First-principles data

We ran r2SCAN+rVV10 on the polar Pca2₁ phase of HfO2 doped with N on 3.12% of anion sites and compensated by vacancies on 1.56% of O sites (epitaxially matched to polar-phase (111) at 0% in-plane biaxial strain, oriented to minimize its own energy, Hf32O61N2 cell) (remark: not checked against measurements) and found that its energy relative to the polar Pca21 film is 0.0 meV per formula unit. When substitutional Mo on the Ta site at the 1/2⟨111⟩ edge dislocation in elemental tantalum (Im-3m) (slip vector 1/2⟨111⟩ on (110), line sense along ⟨112⟩, one defect per 8.0 Å of dislocation length) is calculated with DFT-PBEsol (remark: the same calculation in r2SCAN missed its lab check), the binding energy to the dislocation (positive if they attract) is 0.11 eV. We ran DD-r2SCAN on a complex of a phosphorus dopant on a silicon site and a vacancy on the nitrogen sublattice in beta-trisilicon tetranitride (N sublattice position coordinated by 3 Si atoms, mean separation 1.74 Å, total spin magnetization 0 μB (charge state +2), 1 μB (charge state +1)) (remark: one charge is never the lowest (negative U); one vibration describes it poorly; such values missed their lab check) and found that its Huang Rhys factor (charge +2, from the geometry of charge +1) is 39, its effective phonon energy (charge +2, along the +2/+1 configuration coordinate) is 47 meV, its Huang Rhys factor (charge +1, from the geometry of charge +2) is 27, its effective phonon energy (charge +1, along the +2/+1 configuration coordinate) is 32 meV and its emission width at 0 K (electron capture at charge +2) is 0.41 eV. When a lead dopant on an indium site in bixbyite diindium trioxide (+1 charge state on the C2 indium site, excluding phonon scattering by free carriers) is calculated with r2SCAN + T-matrix and Boltzmann transport (remark: this method missed its lab check on dopants that give free carriers; the defect's scattering is probably a little low), the threshold defect concentration (lowering the lattice thermal conductivity at 300 K by 10%) is 1.3e+20 cm⁻³. When the band of the scissor of OH2 bonded to Y (one mode per cell) at the reacting site before the step Y-O-H* + HfCl4 → Y-O-HfCl3* + HCl (earlier: YCp3 binds at O-H and loses Cp as CpH, then H2O replaces the grafted group's Cp with OH, releasing CpH (twice)) on α-cristobalite SiO2(101) with 4.9 single silanols per nm² (1.6 nm² cell) is calculated with DFT-PBEsol (remark: not checked against measurements; one OH had gained or lost an atom beforehand, which the equation doesn't show; rough, from few k-points), the infrared intensity (per cell, summed over both in-plane directions) is 8.2 km/mol. When the homogeneous gas reaction in which PtF6 and SiH2Cl2 swap ligands to yield PtClF5 and SiH2ClF is calculated with ωB97X-D3(BJ), the Pt-Cl distance (new bond in the first product) is 2.23 Å, the Pt-Cl Mayer bond order (new bond in the first product) is 0.96, the Hirshfeld charge on the Pt in the first product is 0.91 e, the Si-F distance (new bond in the second product) is 1.59 Å, the Si-F Mayer bond order (new bond in the second product) is 1.11 and the Hirshfeld charge on the Si in the second product is 0.44 e. We ran PBEsol on HSE06 geometries on a complex of a fluorine dopant on an oxygen site and a nitrogen dopant on an oxygen site in monoclinic zirconium(IV) oxide (charge +1, spin 1/2, on the O site with 3 Zr at a mean 2.09 Å and the O site with 3 Zr at a mean 2.09 Å, about C1 symmetry, nucleus: Zr with 5 O at 2.05 to 2.22 Å, 1 N at 2.13 Å and 1 F at 2.35 Å, 2.13 Å from the atom with the most spin) (remark: this charge is never the stable one; the isotropic part is numerically unsure by about 3 MHz; the isotropic part lacks core polarization) and found that its isotropic ⁹¹Zr hyperfine coupling a is 12.3 MHz. When a potassium dopant on a gallium site in β-gallium sesquioxide (octahedrally coordinated Ga site, q = -2, without phonon-carrier scattering, orientation-averaged) is calculated with PBEsol (partly with r2SCAN force constants) + T-matrix and Boltzmann transport (remark: the same calculation in r2SCAN missed its lab check on dopants that give free carriers; the defect's scattering is probably a little low), the threshold defect concentration (lowering the lattice thermal conductivity at 300 K by 10%) is 3.2e+19 cm⁻³ and the threshold defect concentration (lowering the lattice thermal conductivity at 300 K by 50%) is 5.3e+20 cm⁻³. We ran r2SCAN-D4/SMD//B3LYP-D4 with 12 explicit outer waters on the complexation equilibrium Au(C3H4N2)(H2O)⁺ + C3H4N2 = Au(C3H4N2)2⁺ + H2O in aqueous medium (ligand, in any protonation state: imidazole) (remark: the same calculation in ωB97M-V/SMD missed its lab check; the method's mean absolute error on like measurements is 2.9 log units) and found that its log10 of the binding constant at 25 °C is 10.4. When SiH3(NMe2) adsorbed on fluorinated bixbyite Y2O3(111), with 9.3 F per nm² (molecular adsorption, coverage 0.52 nm⁻²) is calculated with ωB97M-V//r2SCAN+rVV10 (remark: not checked against measurements; one of several forms of this termination), the adsorption energy (negative if bound) is -1.16 eV. We ran r2SCAN+rVV10 on a single O adatom on bare RuO2(110) (remark: this method missed its lab check on barriers; the slab's magnetism may be an artefact) and found that its hopping diffusion barrier in the easiest direction is 1.447 eV. When the solution-phase oxidation by ClO⁻ of the Ge–Si linkage in Ge(SiH3)3–SiH3 (a cluster mimicking SiGe, with water as solvent) (microsolvated by 3 additional H2O, c(etchant) = 1 mol/L, oxidation in multiple steps) is calculated with ωB97M-V/SMD//B3LYP-D4 (remark: this method missed its lab check; the change with temperature is unreliable; only the oxidant's O transfer was searched, and its Cl transfer may be much faster; ωB97M-V's barriers for Ge and SiGe are far above those from measured etch rates), the Gibbs energy barrier at 80 °C (largest rise from the reactants or any minimum reached first) is 62.5 kJ/mol and the log10 of the Eyring rate per bond in s⁻¹ (80 °C, 1 mol/L of etchant) is 3.6. We ran DFT (r2SCAN) on an O atom (bonded to 2 In, 1 Ga and 1 Zn; 3.93 Å from the defect) at interstitial H (charge -1; as a hydroxyl; nearest metals Ga at 2.3 Å, In at 2.7 Å, Zn at 2.7 Å, In at 2.9 Å and In at 3.0 Å) in amorphous phase of In-Ga-Zn-O with 2:1:3 cation stoichiometry (remark: such values missed their lab check; a learned potential made the glass; the structure isn't a minimum in HSE06; it may ionize in a larger cell; metals trap two of the electrons, and in HSE06 such forms are almost never as stable as charge +1) and found that its quadrupole coupling C_Q of ¹⁷O is -2.06 MHz and its field-gradient asymmetry η is 0.89. We ran r2SCAN+rVV10 on the reaction Ga-O + NH3 → Ga-NH2 + H-O of one molecule with one Ga-O bond in amorphous InGaZnO4 (at one 1.84 Å bond picked as typical, with the attacked Ga bonded to 4 O, and the leaving O to 2 Ga and 1 Zn at angles of 118° and 122° to the bond) (remark: barely checked against measurements; a learned potential made the glass; other bonds change too; probably about 0.2 eV too low, to judge by coupled cluster on molecules; the search is unsure in glasses with a metal; includes the molecule's move from another atom, where it may react more easily; the attacked bond doesn't fully break) and found that its activation barrier (from the molecule's lowest state beside the bond) is 1.80 eV. When rutile TiO2 with 1 Zn for Ti and 2 interstitial H in 16 formula units (lowest arrangement found, stress-free, space group P-1) is calculated with r2SCAN+rVV10 (remark: not checked against measurements; the rutile cell can't hold a distortion that may lower it), the calculated band gap is 2.42 eV. When a niobium dopant on a hafnium site in monoclinic hafnium(IV) oxide (most stable geometry for each charge state) is calculated with DFT (r2SCAN) (remark: not checked against measurements), the lowest principal value of the elastic dipole (positive if it expands the crystal) (charge +1, Fermi level at the valence band top) is -7.7 eV, the middle principal value of the elastic dipole (positive if it expands the crystal) (charge +1, Fermi level at the valence band top) is -3.8 eV and the highest principal value of the elastic dipole (positive if it expands the crystal) (charge +1, Fermi level at the valence band top) is -2.3 eV. When H at the Σ3 (111)[1-10] symmetric tilt grain boundary (coherent twin) in fcc Al (interstitial, 1.21 solute atoms per nm²) is calculated with LAK + Landauer transport (remark: the same calculation in r2SCAN missed its lab check on pure metals' clean boundaries; the solute hardly binds there; the solute's site lies off the boundary plane; may not be converged; the boundary changed form in its last relaxation), the specific resistance added to the clean boundary's is 0.039 fΩ m², the specific resistance is 0.174 fΩ m², the mean electron reflection probability is 19.2 % and the Landauer conductance per area is 1.108 ×10¹⁵ S/m². We ran transition-state theory on ωB97M-V//r2SCAN+rVV10 on the reaction O-H* + Sb(NMe2)3 → O-Sb(NMe2)2* + HNMe2 (first ligand exchange) on hydroxylated alpha-Al2O3 (0001) surface with 15.3 bridging OH groups per square nanometre (slab model with a 1.37 nm² lateral cell) (remark: r2SCAN+rVV10 missed its lab check on barriers) and found that its log10 of the rate constant of crossing the barrier in s⁻¹ (from the adsorbed state, 100 °C) is 1.0, its log10 of the rate constant of crossing the barrier in s⁻¹ (from the adsorbed state, 200 °C) is 3.2, its log10 of the rate constant of crossing the barrier in s⁻¹ (from the adsorbed state, 300 °C) is 4.7 and its log10 of the rate constant of crossing the barrier in s⁻¹ (from the adsorbed state, 400 °C) is 5.7. When the dissociation of adsorbed HCOOH into adsorbed COOH and H on CO-precovered Ru(0001) (5.9 CO per nm²) (slab area 1.02 × 10⁻¹⁴ cm² per cell) is calculated with harmonic transition-state theory on r2SCAN+rVV10//rev-vdW-DF2 (remark: the same calculation in rev-vdW-DF2 missed its lab check on clean surfaces' barriers; the barrier may be too high, as the path starts above the reactants' lowest state), the log10 of the forward rate constant in s⁻¹ (200 °C) is 10.5, the log10 of the forward rate constant in s⁻¹ (300 °C) is 10.9, the log10 of the forward rate constant in s⁻¹ (400 °C) is 11.2 and the log10 of the backward rate constant in s⁻¹ (300 °C, per site at unit coverages) is 4.2. When the insertion YCl3(g) + SiCl2(g) → Y(SiCl3)Cl2(g) is calculated with collision-limit rate theory on ωB97M-V//ωB97X-D3(BJ) (remark: this method missed its lab check on rates; no saddle was found, and the real rate may be far lower; a species has a lower isomer; may be far slower at low pressure; the bond is only partly broken in the product), the log10 of an upper bound on the reaction probability per collision (400 °C, high-pressure limit) is -0.1. We ran r2SCAN ΔSCF on a Ga atom (with a share of the trapped electrons; neighbours O at 1.91, 1.92 and 2.05 Å; nearest metal Zn at 2.42 Å; 4.29 Å from the defect) at interstitial H (charge -1; as a hydroxyl; nearest metals Zn at 2.4 Å, Zn at 2.5 Å, Ga at 2.6 Å, Ga at 2.7 Å and Zn at 2.7 Å) in amorphous ternary oxide containing gallium and zinc in a mole ratio of 1 to 1 (remark: not checked against measurements; a learned potential made the glass; metals trap two of the electrons; includes a lasting rearrangement of the glass; without the cell's charged background, about 0.2 eV higher per unit of positive charge) and found that its core-level Ga 2p binding-energy shift (relative to its element's mean in the defect-free film) is -0.57 eV. When an erbium dopant on a lead site in lead(II) zirconate (Pbam) (Wyckoff position 4h, coordinated by 8 O at 2.73 Å on average) is calculated with hybrid DFT (HSE06) (remark: the carriers may be the host's own; this method missed its lab check), the highest stable charge is 1 e. When a zirconium dopant on a magnesium site in magnesium aluminium oxide spinel is calculated with DD-RSH-CAM, the distance from the Zr atom to its nearest neighbour, O (charge +2) is 1.94 Å, the displacement of the Zr atom from the lattice site (charge +2) is 0.00 Å, the distance from the Zr atom to its nearest neighbour, O (charge +1) is 2.03 Å, the displacement of the Zr atom from the lattice site (charge +1) is 0.03 Å, the distance from the Zr atom to its nearest neighbour, O (charge 0) is 2.10 Å and the displacement of the Zr atom from the lattice site (charge 0) is 0.03 Å. We ran DFT (r2SCAN) on an O atom (bonded to 4 In; 2.94 Å from the defect) at interstitial H (charge -1; as H on metal; nearest metals In at 1.8 Å, In at 1.9 Å, In at 2.1 Å, Zn at 3.1 Å and In at 3.4 Å) in amorphous ternary oxide containing indium and zinc in a mole ratio of 5 to 1 (remark: such values missed their lab check; a learned potential made the glass; the structure isn't a minimum in HSE06; usually not the lowest form at this charge; the sign means little, as η is near 1) and found that its quadrupole coupling C_Q of ¹⁷O is 2.52 MHz and its field-gradient asymmetry η is 0.96. When an O atom (bonded to 2 In and 2 Ga at 1.89 to 2.28 Å) in amorphous In-Ga oxide (In:Ga = 2:1) (defect-free, quenched sample 3) is calculated with HSE06 on r2SCAN geometries (remark: such values missed their lab check; a learned potential made the glass; the sign means little, as η is near 1), the quadrupole coupling C_Q of ¹⁷O is 2.70 MHz. When the aqueous cleavage of the Ge-Ge bond of Ge(GeH3)(OH)2-GeH3 (a cluster model of germanium) by OH⁻ (6 further explicit waters, etchant at 1 mol/L, associative path) is calculated with LC-ωPBE-D3(BJ)/SMD//B3LYP-D4 (remark: this method missed its lab check; the change with temperature is unreliable; ωB97M-V's barriers for Ge and SiGe are far above those from measured etch rates), the log10 of the Eyring rate per bond in s⁻¹ (80 °C, 1 mol/L of etchant) is 0.3. When the aqueous cleavage of the W-O bond of WO2(OH)-OWO2OH (a cluster model of WO3) by HF with H3O⁺ (3 further explicit waters, etchant at 1 mol/L, its parts already together, a path on which the metal first binds the new group) is calculated with PBE0-D3(BJ)/SMD//B3LYP-D4 (remark: this method missed its lab check; no saddle was found, so a constrained structure stands in for it; includes the metal's uptake of water; the metal may hold too few waters; forms with a further bridge, which can be much lower, were left out), the Gibbs energy of the second transition state relative to the separated reactants (W-O breaks, 25 °C) is 9.9 kJ/mol. We ran TASK on r2SCAN geometries on GaSb (F-43m) at a substitutional Y doping level of 5.5×10²⁰ cm⁻³ (Ga-site dopant fraction x = 3.12%) (periodic array of neutral dopants, undoped r2SCAN+rVV10 lattice, site symmetry 3m, no SOC) (remark: not checked against measurements; another form is close in energy, and other methods may prefer it) and found that its number of free carriers per dopant in the host's bands is 0.00. We ran rev-vdW-DF2 on the band of the symmetric C-H stretch of CH3 bonded to C (2 modes per cell) at the reacting site after the step AlMe2(OiPr) → AlMe(OiPr)* + Me* on Mo(110) with no preadsorbed species (computational cell 1.1 nm² in area) (remark: such values missed their lab check in r2SCAN+rVV10; the product may have lower forms) and found that its harmonic wavenumber (intensity-weighted mean) is 2923 cm-1. We ran RPBE ΔSCF on r2SCAN+rVV10 geometries on a surface Ti atom (bonded to 8 Si, and to Cl of the adsorbate; level with the adsorbate-free surface's top heavy atom; one of 3 alike) beside reacted SiMeCl3 (split into CH3Cl2Si (on Si and Ti) and Cl (on Ti)) on pristine (001) facet of C54-type TiSi2 (areal coverage of 0.64 per square nanometer) (remark: its lab check passed, but had no case like this; the thin slab distorts; the surface is metastable, as it has a lower form; its calibration, in a metal, may not carry over; other products may be lower) and found that its core-level Ti 2p3/2 binding energy (from the Fermi level, calibrated to one measured line) is 453.93 eV. We ran LAK ΔSCF on r2SCAN geometries on a Zn atom (neighbours O at 1.89, 1.92, 1.99 and 2.03 Å; nearest metal Zn at 2.68 Å; 2.38 Å from the defect) at interstitial H (charge +1; as a hydroxyl; nearest metals Zn at 2.4 Å, Zn at 2.4 Å, Zn at 2.5 Å, Zn at 2.6 Å and In at 2.6 Å) in amorphous ternary oxide containing indium and zinc in a mole ratio of 1 to 2 (remark: not checked against measurements; a learned potential made the glass; without the cell's charged background, about 0.2 eV higher per unit of positive charge) and found that its core-level Zn 2p binding-energy shift (relative to its element's mean in the defect-free film) is 0.43 eV. We ran DFT (r2SCAN) on an O atom (bonded to 1 In and 2 Ga; 3.42 Å from the defect) at an O vacancy with one H 3.0 Å away (charge -1; as H on metal; the missing O was bonded to 3 Ga; the metals nearest to the vacant site are Ga at 1.4 Å, Ga at 1.7 Å, Ga at 2.2 Å, Ga at 3.5 Å and Ga at 3.5 Å) in amorphous ternary oxide containing indium and gallium in a mole ratio of 1 to 5 (remark: not checked against measurements; a learned potential made the glass; metals trap two of the electrons, and in HSE06 such forms are almost never as stable as charge +1; includes a lasting rearrangement of the glass; without the cell's charged background, about 0.2 eV higher per unit of positive charge; with the core hole its sign may differ) and found that its initial-state O 1s binding-energy shift (relative to its element's mean in the defect-free film) is 0.33 eV and its initial-state O 1s binding-energy shift (relative to the same atom without the defect) is 0.38 eV.